Simulation summary

At the r2SCAN+rVV10 level, the reaction SiH2Cl2(g) → SiH2Cl* + Cl* (dissociative adsorption; SiH2Cl goes to the N atom and Cl to the In atom) at two bonded surface atoms (bare In and bare N) on adsorbate-free InN(10-10) (surface cell area 1.61 nm²) (remark: not checked against measurements) shows a reaction energy with the separated reactants as the zero of energy, to the product of -3.28 eV.

According to r²SCAN, a nearest-neighbor Ga_As–S_As pair in zinc-blende gallium arsenide (charge +1, Cs symmetry, atom: the defect's S, with 4 Ga as neighbours) (remark: the ground state's spin is unsure) has a highest single-atom vibrational wavenumber with all other atoms frozen of 245 cm-1, a middle principal Einstein frequency of the atom with the rest of the lattice held fixed of 238 cm-1, a lowest principal Einstein frequency of the atom with the rest of the lattice held fixed of 230 cm-1 and an Einstein frequency along the stiffest axis (all other atoms fixed, 64-site supercell, single k-point) of 254 cm-1.

At the RPBE level, regular Si–O bond, near-interface, SiO2 on Si0.75Ge0.25(001), strained to Si (0.6 Å into the Si0.75Ge0.25 from interface 1, total charge 0, reaction: Si-O + HF → Si-F + H-O) (remark: one path at one site in one model; not checked against measurements) shows a ΔE‡ (forward) of 0.96 eV, a backward barrier of 0.26 eV and a reaction energy ΔEr (EFS − EIS) of 0.69 eV.

According to a mean-field microkinetic model on r2SCAN+rVV10//rev-vdW-DF2 (worse than guessing on published processes), thermal ALD of Mo on Mo(111) from MoOCl4, then B2H6 (doses: 10 Pa for 2 s then 100 Pa for 10 s, with 5 s purges) (remark: this model missed its lab check; saturation is unsure, as dense layers rebuild the surface; etching, with solid B2O3 favoured; that may be false, as this functional puts deposition too far uphill) has a net Mo growth per cycle at 300 °C of -3.6 atoms/nm².

At the HSE06//r2SCAN+rVV10 level, GaN(10-10), with one NH2 on each top Ga and one H on each top N, after replacing 2.0 NH2 per nm² by F (0.99 nm² cell) shows an Ev of the slab's upper half relative to E_vac of -6.60 eV and an E_CBM − E_vac for the slab's top half of -2.78 eV.

According to r2SCAN+rVV10, the band of the B-B stretch of BH2 bonded to B (mixed with the skeletal bend at Si bonded to B and three Si; one mode per cell) at the reacting site after the step Si-H* + B2H6 → Si-B2H5* + H2 on Si(100)-(2×1):H with one H bonded to each Si of every dimer (1.2 nm² supercell) (remark: not checked against measurements; the product may have lower forms) has an infrared intensity I⊥ (per cell, field perpendicular to the surface plane) of 0.5 km/mol.

At the DD-r2SCAN level, a nearest-neighbor B_Si–Si_N pair in β-silicon nitride (N site, CN = 3 (Si), d_avg = 1.74 Å, M = 1 μB (q = -1), 0 μB (q = -2), metastable at q = -1) (remark: one charge is never the lowest (negative U); the same atoms are lower as another defect; such values missed their lab check) shows a lattice relaxation energy in charge state -1, starting from the relaxed structure of charge state -2 of 0.96 eV, a SHR in charge state -1, from the geometry of charge state -2 of 26, an effective harmonic phonon energy of the q = -1 potential energy curve in the -1/-2 configuration coordinate diagram of 30 meV, a lattice relaxation energy in charge state -2, starting from the relaxed structure of charge state -1 of 0.95 eV, a SHR in charge state -2, from the geometry of charge state -1 of 25 and an effective harmonic phonon energy of the q = -2 potential energy curve in the -1/-2 configuration coordinate diagram of 32 meV.

At the r2SCAN molecular dynamics level, one impact of a neutral 25 eV Ar atom on uncovered amorphous InGaZnO4 surface (incident along the surface normal, impact point 0.1 Å from the centre of the widest gap among the topmost atoms, path 1.13 Å from O at 1.8 Å below the top and 1.83 Å from Zn at 2.4 Å below the top, substrate at 0 K, snapshot at maximum force on the projectile) (remark: one trajectory, not a mean; a learned potential made the glass) shows a force experienced by the projectile of 19.0 eV/Å, a projectile distance to the closest indium atom of 1.89 Å and a depth of the impinging particle referenced to the topmost atom of the host (positive downwards) of 3.08 Å.

According to rev-vdW-DF2//r2SCAN+rVV10, the reaction 1/2 O2(g) → O(surface) on Ge(100)-(2×1), with one H on each dimer atom, after adsorbing 3.1 O per nm² (1.28 nm² cell) (remark: r2SCAN+rVV10 missed its lab check on metals; a rebuilt layer, which a real surface needn't reach) has a mean energy of reaction for building up this coverage from zero of -2.61 eV and an avg. reaction energy, initial coverage 1.6 nm⁻², final coverage as stated of -2.69 eV.

According to r²SCAN, Cd in solid solution in Ta2N (ditantalum nitride) (space group P-31m, No. 162) (chemical-potential range limited by precipitation of the pure elements or by vacancies forming spontaneously, without other compounds as competing phases) (remark: this method missed its lab check) has an equilibrium activation energy for diffusion by the Ta vacancy mechanism, relative to its most stable site (Ta-rich limit) of 6.06 eV and an equilibrium activation energy for diffusion by the Ta vacancy mechanism, relative to its most stable site (N-rich limit) of 4.52 eV.

At the r²SCAN level, 3C-SiC (F-43m) with S on 6.25% of the Si sites (3.0×10²¹ cm⁻³) (periodic array of neutral dopants, at the undoped r2SCAN lattice, site symmetry 3m) (remark: not checked against measurements; another form is close in energy, and other methods may prefer it) shows a lattice strain Δa/a0 normalised by the number of dopant atoms per unit volume of 0.64 Å^3 and a calculated shift in band-gap energy when only the dopants' lattice strain is included of 0.004 eV.

At the r²SCAN level, Mn on Nb's site in NbC (space group Fm-3m) (rich limits set by the pure elements or spontaneous vacancies, ignoring other compounds) (remark: not checked against measurements) shows a defect formation energy of dissolved Mn, Nb-rich chemical potentials, bulk Mn reference of 0.81 eV and a defect formation energy of dissolved Mn, C-rich chemical potentials, bulk Mn reference of 0.75 eV.

At the rev-vdW-DF2 on r2SCAN+rVV10 geometries level, the reaction Al-O + HCl → Al-Cl + H-O of one molecule with one Al-O bond in Al3O3N glass (attack on Al bonded to 4 O and 1 N, at one 1.81 Å bond chosen for a low-energy TS, the leaving O linking 3 Al with angles of 102° and 130° to that bond) (remark: the same calculation in r2SCAN+rVV10 missed its lab check on reaction energies; a learned potential made the glass; other bonds change too; the search is unsure in glasses with a metal; the molecule falls apart with no barrier; the attacked bond doesn't fully break) shows an E(product) − E(empty glass) − E(free molecule) of 1.17 eV.

According to PBE0-D3(BJ)//ωB97X-D3(BJ), the gas-phase dissociative electron attachment e⁻ + TeMe(OSiMe3) → TeMe⁻ + OSiMe3 (remark: not checked against measurements) has a 0 K thermochemical threshold energy of 1.05 eV.

According to PBEsol with a finer k-mesh on r2SCAN+rVV10 geometries, a shorted metal-ferroelectric-metal structure of Pca2_1 Hf0.5Zr0.5O2(001) with Mo(110) as top and bottom electrodes (8 cation planes thick, ordered alloy, bcc Mo strained to fit the film, abrupt single-domain model, polarization counted from cubic fluorite, with Nb in place of the metal of the electrode's first plane at its top interface, at the top electrode) (remark: the same calculation in r2SCAN+rVV10 missed its lab check; includes any change in the interface's bonding) has a Φn(P away from electrode) − Φn(P toward electrode) of -0.16 eV.

At the PBE0-D3(BJ)/SMD//B3LYP-D4 level, aqueous silicon–carbon bond hydrolysis facilitated by 1,2-diaminoethane in the Si(OH)F2–CH3 cluster representing a low-κ organosilicate (extra explicit waters: 3, etchant: 1 M, mechanism: associative) (remark: this method missed its lab check; the change with temperature is unreliable) shows a log10 of the Eyring rate constant per bond (s⁻¹) at 80 °C and 1 M etchant of -9.1.

At the HSE level, Mn_i in 3C-gallium phosphide shows a r_min(Mn–P), charge state q = +2 of 2.40 Å, a r_min(Mn–P), charge state q = +1 of 2.34 Å and a r_min(Mn–P), charge state q = 0 of 2.32 Å.

According to LAK on r2SCAN geometries, an O atom (bonded to 2 In and 1 Zn; 3.78 Å from the defect) at interstitial H (charge -1; as a hydroxyl; nearest metals Zn at 2.5 Å, Zn at 2.5 Å, In at 2.7 Å, Ga at 2.7 Å and Zn at 3.2 Å) in amorphous In-Ga-Zn oxide (In:Ga:Zn = 2:1:3) (remark: such values missed their lab check; a learned potential made the glass; it may ionize in a larger cell; metals trap two of the electrons, and in HSE06 such forms are almost never as stable as charge +1) has a NQCC C_Q for ¹⁷O of 4.65 MHz.

According to r²SCAN, an Fe atom dissolved interstitially in amorphous InGaZnO4 (charge state q = +3, arithmetic mean over cells) (remark: not checked against measurements; a learned potential made the glass) has a migration energy barrier to a distance of 10 Å, referenced to the lowest site of 2.58 eV.

At the transition-state theory with Eckart tunneling on ωB97M-V//ωB97X-D3(BJ) level, the homogeneous gas reaction in which Si(CH3)2(OCH3)2 and Al(CH3)3 swap ligands to yield Si(CH3)3(OCH3) and Al(CH3O)(CH3)2 (remark: not checked against measurements) shows a log10 k at 100 °C (high-pressure limit, k in cm³ molecule⁻¹ s⁻¹) of -22.7, a log10 k at 200 °C (high-pressure limit, k in cm³ molecule⁻¹ s⁻¹) of -21.4, a log10 k at 300 °C (high-pressure limit, k in cm³ molecule⁻¹ s⁻¹) of -20.5 and a log10 k at 400 °C (high-pressure limit, k in cm³ molecule⁻¹ s⁻¹) of -19.8.

According to DD-r2SCAN, a nearest-neighbor Cl_C–V_Si pair in 4H-silicon carbide (on a hexagonal C lattice site and a quasi-cubic Si lattice site, total spin moment 2 μB in the +1 charge state and 1 μB in the 0 charge state) (remark: the spin is unsure; such values missed their lab check) has a 0 K emission peak width (FWHM) for capture of a CBM electron by the +1 charge state of 0.34 eV and an emission FWHM at 0 K for hole capture in charge state 0 of 0.36 eV.

According to harmonic transition-state theory on r2SCAN+rVV10//rev-vdW-DF2, the reaction Ti(cyclo[CCHCHCHCH])(Cp)* → Ti(Cp)* + cyclo[CCHCHCHCH]* on Si/Ti-terminated Ti5Si3(0001) (remark: the same calculation in rev-vdW-DF2 missed its lab check on barriers; run without spin, with rev-vdW-DF2's change with spin added; the program warned about an electronic state; an adsorbate's ring lies on the surface, and has nearly left its metal; the path may rise further; only an estimate, as no saddle converged) has a log10(k1/s⁻¹), forward step, T = 200 °C of 6.6, a log10(k1/s⁻¹), forward step, T = 300 °C of 7.6 and a log10(k1/s⁻¹), forward step, T = 400 °C of 8.3.

At the HSE level, an O vacancy with added H and F near the interface of HfO2/SiO2 on Si0.75Ge0.25(001) strained to Si (0.1 Å into the amorphous SiO2 from interface 1, the upper (001) face of Si0.75Ge0.25 against SiO2) (remark: one site in one model; not checked against measurements) shows a binding energy (positive if bound) w.r.t. free H and F atoms, total charge 0 before and after of 7.09 eV, a binding energy (positive if bound) relative to a free H atom and a free F atom (Fermi level at the VBM of Si0.75Ge0.25) of 7.09 eV, a binding energy (positive if bound) relative to a free H atom and a free F atom (Fermi level at mid-gap of Si0.75Ge0.25) of 7.09 eV and a binding energy (positive if bound) relative to a free H atom and a free F atom (Fermi level at the CBM of Si0.75Ge0.25) of 7.09 eV.

At the ωB97M-V//ωB97X-D3(BJ) level, the gas-phase dissociative ionization e⁻ + VEt4 → VEt3 + C2H5⁺ + 2 e⁻ (remark: not checked against measurements) shows a 0 K thermochemical threshold energy of 9.90 eV.

According to BEEF-vdW on rescaled rev-vdW-DF2 geometries, outward diffusion of O at the Cu(111) surface (the most weakly bound atom of an adsorbed layer of 5.9 O atoms/nm² (3 per cell), with the others left on the surface, from its most stable site up to 2.15 Å deep to that on the surface) (remark: not checked against measurements; a host atom moved far off its site; the saddle leads to a state with another adatom moved) has a ZPE-uncorrected overall barrier of 0.29 eV.

At the HSE06 on r2SCAN geometries level, an O atom (bonded to 1 In, 2 Ga and 1 Zn; 2.39 Å from the defect) at an O vacancy holding one H (charge +1; as H on metal; the missing O was bonded to 1 In and 2 Ga; nearest metals Ga at 1.8 Å, In at 2.2 Å, Ga at 2.5 Å, Ga at 3.4 Å and Ga at 3.8 Å) in a-InGaZnO (In:Ga:Zn = 2:3:1) (remark: such values missed their lab check; a learned potential made the glass) shows a NQCC C_Q for ¹⁷O of -1.87 MHz.

According to r2SCAN+rVV10//rev-vdW-DF2, cleavage of SiH2Cl2* into SiHCl2* and H* on NiSi(111) with Ni/Si termination and 1.9 preadsorbed Cp per nm² (1.54 nm² surface supercell) (remark: not checked against measurements; an adsorbed state may be short-lived) has an energy of reaction with all species adsorbed separately of -1.54 eV.

At the rev-vdW-DF2 level, the reaction Mo((CH3)3CN)2(N(CH3)2)2* → Mo((CH3)3CN)2(CH3NCH2)(N(CH3)2)* + H* on Si-terminated tetragonal MoSi2(112) precovered with 4.8 Cl per nm² (1.65 nm² cell) (remark: this method missed its lab check on clean surfaces' barriers; the surface itself rearranges; the layer rearranges into a higher form than its reference, and a lower one may exist; any barrier to entering the layer is left out) shows a transition-state energy referenced to the vapour-phase reactant of -0.09 eV.

At the r2SCAN+rVV10//rev-vdW-DF2 level, the elementary step SiH3SiH2* → SiH3* + SiH2* over the Si termination of Mo3Si(110) covered by an additional 14.8 Si atoms per nm² (1.35 nm² surface supercell) (remark: not checked against measurements; the surface itself rearranges; an adsorbed state may be short-lived; the layer has a lower arrangement that the search missed) shows an energy of reaction with all species adsorbed separately of -0.48 eV.

According to ωB97X-D3(BJ), gaseous NbCl5(NMe3)⁺ (doublet, in loosely held pieces, cation of: pentachloro(trimethylamine)niobium) has a shortest Nb–Cl distance of 2.228 Å and a Nb-N internuclear distance of 4.998 Å.

According to r²SCAN, substitutional Ti at the Hf site in amorphous HfO2 between two Ru(0001) electrodes (site coordinated to 5 O and 3 Ru, 2.8 Å from the electrode's surface plane at interface 1, 10.5×10¹³ cm⁻²) (remark: one site in one model) has a number of electrons donated to the metal gate by the defect, Bader partitioning of -0.09, a shortest bond distance from the Ti atom, to a neighboring O of 1.810 Å and a titanium Bader charge of 2.06 e.

At the LC-ωPBE-D3(BJ)/SMD//B3LYP-D4 with no outer waters level, the aqueous conversion of [TaO(C2H4NO2)(OH)4]²⁻ (distorted octahedral, singlet, ligand bound by 1 amine N) to [TaO(C2H4NO2)(OH)4]²⁻ (octahedral, singlet, ligand bound by 1 carboxyl O) (ligand, in any protonation state: glycinate) (remark: not checked against measurements) shows a standard Gibbs energy difference (products − reactants) at 25 °C of -1.8 kJ/mol.